DFT results

crystal, system, functional, remark, saddle-point energy with respect to the gaseous reactant [eV]
N2H4* → NH2NH* + H* on acac-precovered Mo(110) (2.3 acac/nm²), "1.75 nm² cell, acac: acetylacetonate", RPBE//rev-vdW-DF2, the layer has a lower arrangement that the search missed; any barrier to entering the layer is left out, 0.39
scission of surface-bound (CH3)2NNH2 into surface-bound N(CH3)2 and NH2 on Ru(0001) predosed with F to 11.8 atoms/nm², 1.02 nm² surface supercell, optB88-vdW//rev-vdW-DF2, "the same calculation in rev-vdW-DF2 missed its lab check on clean surfaces' barriers; the barrier may be too high, as the path starts above the reactants' lowest state; any barrier to entering the layer is left out", -0.63